* amorphous 4:1:1 indium-gallium-zinc oxide, In atom (with a share of the trapped electrons; neighbours O at 2.11, 2.15, 2.17 and 2.31 Å; nearest metal In at 2.97 Å; 2.84 Å from the defect) at interstitial H (charge -1; as a hydroxyl; nearest metals In at 2.4 Å, Zn at 2.6 Å, In at 2.8 Å, In at 2.8 Å and In at 3.1 Å): DFT (r2SCAN) (remark: such values missed their lab check, which had only other elements; a learned potential made the glass; metals trap two of the electrons, and in HSE06 such forms are almost never as stable as charge +1; includes a lasting rearrangement of the glass) quadrupole coupling C_Q of ¹¹⁵In 283 MHz, field-gradient asymmetry η 0.22
* a-In2O3, In atom (bonded to 6 O; to 5 O without the defect; 3.70 Å from the defect) at an O vacancy holding two H (charge +2; as one H on metal and a hydroxyl; the missing O was bonded to 4 In; nearest metals In at 1.9 Å, In at 2.2 Å, In at 2.3 Å, In at 2.5 Å and In at 3.7 Å): DFT (r2SCAN) (remark: such values missed their lab check, which had only other elements; a learned potential made the glass) quadrupole coupling C_Q of ¹¹⁵In -320 MHz, field-gradient asymmetry η 0.72
* amorphous 5:1:6 indium-gallium-zinc oxide, In atom (bonded to 5 O; 2.49 Å from the defect) at interstitial H (charge -1; as H on metal; nearest metals In at 1.9 Å, Zn at 1.9 Å, Zn at 2.4 Å, In at 2.5 Å and Ga at 3.2 Å): HSE06 on r2SCAN geometries (remark: such values missed their lab check, which had only other elements; a learned potential made the glass; usually not the lowest form at this charge) quadrupole coupling C_Q of ¹¹⁵In 125 MHz
* low-density amorphous structure of InGaZnO4 at 4.75 grams per cubic centimetre, In atom (bonded to 5 O; 3.51 Å from the defect) at interstitial H (charge -1; as a hydroxyl; nearest metals In at 2.6 Å, Zn at 2.7 Å, In at 2.7 Å, Ga at 3.0 Å and Ga at 3.1 Å): DFT (r2SCAN) (remark: such values missed their lab check, which had only other elements; a learned potential made the glass; metals trap two of the electrons, and in HSE06 such forms are almost never as stable as charge +1) quadrupole coupling C_Q of ¹¹⁵In 94 MHz, field-gradient asymmetry η 0.85
* amorphous 10:1:1 indium-gallium-zinc oxide, In atom (bonded to 5 O at 2.04 to 2.39 Å), defect-free, quenched sample 1: LAK on r2SCAN geometries (remark: such values missed their lab check, which had only other elements; a learned potential made the glass; the sign means little, as η is near 1) quadrupole coupling C_Q of ¹¹⁵In -84 MHz
* indium gallium oxide (amorphous, 3 In per 1 Ga), In atom (neighbours O at 2.14, 2.20, 2.21, 2.33, 2.41 and 2.48 Å; H at 1.84 Å; nearest metal In at 3.33 Å; 1.84 Å from the defect) at interstitial H (charge -1; as H on metal; nearest metals In at 1.8 Å, In at 2.0 Å, Ga at 2.8 Å, In at 3.0 Å and Ga at 3.7 Å): DFT (r2SCAN) (remark: such values missed their lab check, which had only other elements; a learned potential made the glass; usually not the lowest form at this charge) quadrupole coupling C_Q of ¹¹⁵In 210 MHz, field-gradient asymmetry η 0.62
* amorphous In-Ga-Zn oxide (In:Ga:Zn = 5:1:3), In atom (bonded to 6 O at 2.14 to 2.22 Å), defect-free, quenched sample 1: r2SCAN with semicore states (remark: such values missed their lab check, which had only other elements; a learned potential made the glass) quadrupole coupling C_Q of ¹¹⁵In 116 MHz
* amorphous In-Ga-Zn oxide (In:Ga:Zn = 1:3:6), In atom (bonded to 5 O; 3.65 Å from the defect) at an O vacancy holding one H (charge -1; as H on metal; the missing O was bonded to 1 Ga and 2 Zn; nearest metals Ga at 1.5 Å, Zn at 1.7 Å, Zn at 1.8 Å, Zn at 2.7 Å and Ga at 3.3 Å): HSE06 on r2SCAN geometries (remark: such values missed their lab check, which had only other elements; a learned potential made the glass; metals trap two of the electrons, and in HSE06 such forms are almost never as stable as charge +1; the sign means little, as η is near 1) quadrupole coupling C_Q of ¹¹⁵In -137 MHz
* amorphous In-Ga-Zn oxide (In:Ga:Zn = 4:2:3), In atom (bonded to 6 O at 2.16 to 2.24 Å), defect-free, quenched sample 3: DFT (r2SCAN) (remark: such values missed their lab check, which had only other elements; a learned potential made the glass) quadrupole coupling C_Q of ¹¹⁵In -111 MHz, field-gradient asymmetry η 0.22
* amorphous 2:1:2 indium-gallium-zinc oxide, In atom (bonded to 5 O; 3.43 Å from the defect) at an O vacancy holding two H (charge 0; as two H on metals; the missing O was bonded to 2 In, 1 Ga and 1 Zn; nearest metals Zn at 1.9 Å, In at 2.2 Å, Ga at 2.3 Å, In at 2.6 Å and Zn at 3.1 Å): LAK on r2SCAN geometries (remark: such values missed their lab check, which had only other elements; a learned potential made the glass; includes a lasting rearrangement of the glass) quadrupole coupling C_Q of ¹¹⁵In 301 MHz
* indium zinc oxide (amorphous, 1 In per 1 Zn), In atom (bonded to 6 O; 3.33 Å from the defect) at interstitial H (charge -1; as a hydroxyl; nearest metals Zn at 2.7 Å, In at 2.7 Å, In at 2.8 Å, Zn at 2.8 Å and In at 3.0 Å): HSE06 on r2SCAN geometries (remark: such values missed their lab check, which had only other elements; a learned potential made the glass; it may ionize in a larger cell; metals trap two of the electrons, and in HSE06 such forms are almost never as stable as charge +1; includes a lasting rearrangement of the glass) quadrupole coupling C_Q of ¹¹⁵In 268 MHz
* indium gallium oxide (amorphous, 1 In per 1 Ga), In atom (bonded to 5 O; to 6 O without the defect; 2.99 Å from the defect) at interstitial H (charge -1; as a hydroxyl; nearest metals Ga at 2.5 Å, In at 2.6 Å, In at 2.8 Å, In at 2.9 Å and In at 3.0 Å): HSE06 on r2SCAN geometries (remark: such values missed their lab check, which had only other elements; a learned potential made the glass; metals trap two of the electrons, and in HSE06 such forms are almost never as stable as charge +1; includes a lasting rearrangement of the glass) quadrupole coupling C_Q of ¹¹⁵In 304 MHz
* amorphous 2:1:1 indium-gallium-zinc oxide, In atom (bonded to 6 O; 3.86 Å from the defect) at an O vacancy holding two H (charge +2; as one H on metal and a hydroxyl; the missing O was bonded to 1 In, 1 Ga and 1 Zn; nearest metals Ga at 1.8 Å, Zn at 2.1 Å, In at 2.1 Å, Ga at 3.0 Å and Zn at 3.6 Å): LAK on r2SCAN geometries (remark: such values missed their lab check, which had only other elements; a learned potential made the glass; includes a lasting rearrangement of the glass) quadrupole coupling C_Q of ¹¹⁵In 222 MHz
* indium zinc oxide (amorphous, 5 In per 1 Zn), In atom (bonded to 5 O; to 6 O without the defect; 2.50 Å from the defect) at an O vacancy (charge +2; the missing O was bonded to 4 In; nearest metals In at 2.3 Å, In at 2.5 Å, In at 2.6 Å, In at 2.7 Å and Zn at 3.2 Å): DFT (r2SCAN) (remark: such values missed their lab check, which had only other elements; a learned potential made the glass) quadrupole coupling C_Q of ¹¹⁵In -124 MHz, field-gradient asymmetry η 0.77
* amorphous 3:1:1 indium-gallium-zinc oxide, In atom (bonded to 6 O at 2.12 to 2.35 Å), defect-free, quenched sample 1: LAK on r2SCAN geometries (remark: such values missed their lab check, which had only other elements; a learned potential made the glass) quadrupole coupling C_Q of ¹¹⁵In -116 MHz
* amorphous 2:3:1 indium-gallium-zinc oxide, In atom (bonded to 5 O; 3.97 Å from the defect) at an O vacancy holding one H (charge +1; as H on metal; the missing O was bonded to 2 In, 1 Ga and 1 Zn; nearest metals Ga at 1.8 Å, In at 2.1 Å, Zn at 2.5 Å, In at 2.5 Å and In at 3.6 Å): DFT (r2SCAN) (remark: such values missed their lab check, which had only other elements; a learned potential made the glass) quadrupole coupling C_Q of ¹¹⁵In 189 MHz, field-gradient asymmetry η 0.40
* amorphous 3:1:2 indium-gallium-zinc oxide, In atom (bonded to 5 O at 2.09 to 2.27 Å), defect-free, quenched sample 1: LAK on r2SCAN geometries (remark: such values missed their lab check, which had only other elements; a learned potential made the glass) quadrupole coupling C_Q of ¹¹⁵In 251 MHz
* amorphous 1:1:2 indium-gallium-zinc oxide, In atom (bonded to 5 O at 2.04 to 2.23 Å), defect-free, quenched sample 2: DFT (r2SCAN) (remark: such values missed their lab check, which had only other elements; a learned potential made the glass; the sign means little, as η is near 1) quadrupole coupling C_Q of ¹¹⁵In -311 MHz, field-gradient asymmetry η 0.92
* amorphous 1:1:4 indium-gallium-zinc oxide, In atom (bonded to 6 O; 3.47 Å from the defect) at an O vacancy (charge 0; the missing O was bonded to 1 In, 1 Ga and 1 Zn; nearest metals Ga at 1.4 Å, In at 1.8 Å, Zn at 2.5 Å, In at 3.5 Å and In at 3.5 Å): LAK on r2SCAN geometries (remark: such values missed their lab check, which had only other elements; a learned potential made the glass) quadrupole coupling C_Q of ¹¹⁵In 110 MHz
* amorphous 1:4:1 indium-gallium-zinc oxide, In atom (neighbours O at 2.01, 2.11, 2.11, 2.14 and 2.24 Å; nearest metal Zn at 3.17 Å; 2.41 Å from the defect) at interstitial H (charge +1; as a hydroxyl; nearest metals In at 2.4 Å, Ga at 2.5 Å, Ga at 2.6 Å, Ga at 2.8 Å and Ga at 3.0 Å): HSE06 on r2SCAN geometries (remark: such values missed their lab check, which had only other elements; a learned potential made the glass) quadrupole coupling C_Q of ¹¹⁵In -135 MHz, field-gradient asymmetry η 0.17
* indium gallium oxide (amorphous, 2 In per 1 Ga), In atom (bonded to 7 O at 2.07 to 2.46 Å), defect-free, quenched sample 2: DFT (r2SCAN) (remark: such values missed their lab check, which had only other elements; a learned potential made the glass) quadrupole coupling C_Q of ¹¹⁵In -289 MHz, field-gradient asymmetry η 0.36
* amorphous 2:2:1 indium-gallium-zinc oxide, In atom (bonded to 6 O; to 5 O without the defect; 2.64 Å from the defect) at interstitial H (charge -1; as a hydroxyl; nearest metals Ga at 2.4 Å, In at 2.6 Å, In at 2.6 Å, In at 2.6 Å and In at 2.9 Å): HSE06 on r2SCAN geometries (remark: such values missed their lab check, which had only other elements; a learned potential made the glass; it may ionize in a larger cell; metals trap two of the electrons, and in HSE06 such forms are almost never as stable as charge +1) quadrupole coupling C_Q of ¹¹⁵In 203 MHz